[the study of doping limits (r2SCAN, against HSE06's band edges)] Ge1 O6 Sr1 Te1 (P312, #149): n-type doping limit below the conduction-band bottom = 0.52 eV, p-type doping limit above the valence-band top = 1.89 eV, lower doping limit = 0.52 eV
[the study of doping limits (r2SCAN, against HSE06's band edges)] As4 Si1 Sn1 Zn2 (I-4, #82): n-type doping limit below the conduction-band bottom = 0.187 eV, p-type doping limit above the valence-band top = -0.21 eV